Simulation summary

[Zn(NH₃)(OH)(H₂O)₃]+ in water, trig. bipyramidal, 2S + 1 = 1 by B3LYP-D4/C-PCM with no outer waters → zinc–nitrogen bond distance for the ammine ligand 2.049 Å, length of the Zn–O(H) bond 1.912 Å, min. Zn–water bond length 2.106 Å, longest Zn–O(H2O) bond 2.249 Å
[Zn(NH₃)₂(H₂O)₄]2+ in water, S = 0 state in an octahedral environment by B3LYP-D4/C-PCM with no outer waters → zinc–nitrogen bond distance for the ammine ligand 2.103 Å, min. Zn–water bond length 2.195 Å, longest Zn–O(H2O) bond 2.211 Å
[Zn(NH₃)₆]2+ in water, S = 0 state in an octahedral environment by B3LYP-D4/C-PCM with no outer waters → zinc–nitrogen bond distance for the ammine ligand 2.219 Å